Computed values

r2SCAN+rVV10//rev-vdW-DF2 run on atomic O adsorbed on Ir(211) precovered with 3.7 O per nm², 1.09 nm² cell (remark: the same calculation in rev-vdW-DF2 missed its lab check on clean surfaces) finished: energy of formation from H2O(g) and H2(g) = 0.86 eV, shift in adsorption energy vs. the clean surface (positive if weaker) = 1.09 eV
rev-vdW-DF2 run on Al(N(CH3)2) on the Al/Co-terminated CoAl(110) surface (remark: this method missed its lab check) finished: formation energy ΔE_f with respect to solid aluminum and gaseous CH4, NH3 and H2 = 0.00 eV